According to HSE06 hybrid DFT, a Si dangling bond (backed by two Si and one O) with added Br near the interface of SiO2 on Si0.75Ge0.25(001) strained to Si (0.8 Å into the Si0.75Ge0.25 from interface 2) (remark: one site in one model; shallow levels aren't counted; a lower structure may be missing) has an equilibrium defect charge state across the full band gap of Si₀.₇₅Ge₀.₂₅ of 0.00 e.